Simulation summary

hexagonal Co3La3Sb (#176), Pb substitutional on Sb, 1 out of 4 by DFT (r2SCAN) => mean distance from the doped site to its 9 nearest neighbours 3.498 Å, change in volume per atom 0.999 %